{"compound": "rhombohedral Fe2ZnC", "space_group": "#166", "method": "DFT (r2SCAN)", "NN Fe–C separation [Å]": 1.91, "NN Fe–Zn separation [Å]": 2.64}
{"compound": "C10H11NO4", "space_group": "P-1", "method": "r2SCAN+rVV10", "volume per atom [Å3/atom]": 8.9}
{"compound": "monoclinic SrCa3Mn4O12", "space_group": "#6", "method": "hybrid DFT (HSE06)", "highest Mn on-site moment magnitude within atom-centered spheres [Bohr magnetons]": 2.56}
{"compound": "CaNi3B2", "space_group": "P6422", "method": "DFT (r2SCAN)", "interband ε_2 at 3 eV": 9.4, "interband ε_2 at 5 eV": 8.0}